1. gaseous NiH(iPr-amd), name: (N,N'-diisopropylacetamidinato)hydridonickel: ωB97M-V//ωB97X-D3(BJ) Ni 3d share of the extra electron's orbital in the relaxed anion 87 %, Ni 4s share of the extra electron's orbital in the relaxed anion 9 %, root-mean-square radius of the extra electron's orbital in the relaxed anion 1.0 Å